With a learned potential, quasi-harmonic to first order, on a structure that the potential relaxed and DFT didn't, we obtain for palladium aluminate (PdAl₂O₄) (I4̄2d) a thermal expansion along c at 300 K by a learned potential of 1.0 10⁻⁶/K. With a learned potential, quasi-harmonic to first order, on a structure that the potential relaxed and DFT didn't, we obtain for Pb₄Re₆O₁₉ (I23) a thermal expansion along c at 300 K by a learned potential of 7.1 10⁻⁶/K. With a learned potential, quasi-harmonic to first order, on a structure that the potential relaxed and DFT didn't, we obtain for Ni₇Cd₆ (R3̄m) a thermal expansion along c at 300 K by a learned potential of 16.2 10⁻⁶/K. Calculations on HfSi2 (P6222) with a learned potential, quasi-harmonic to first order, on a structure that the potential relaxed and DFT didn't yield a thermal expansion along c at 300 K by a learned potential of 9.5 10⁻⁶/K. As measured, HfSi2 (Cmcm) has a linear thermal expansion coefficient of 8.6 10⁻⁶/K (298 K). With a learned potential, quasi-harmonic to first order, on a structure that the potential relaxed and DFT didn't, we obtain for NaNd₄Ga₆Al₆ (Im3̄m) a thermal expansion along c at 300 K by a learned potential of 15.8 10⁻⁶/K. Calculations on MgB2S4 (Imma) with a learned potential, quasi-harmonic to first order, on a structure that the potential relaxed and DFT didn't yield a thermal expansion along c at 300 K by a learned potential of 3.6 10⁻⁶/K.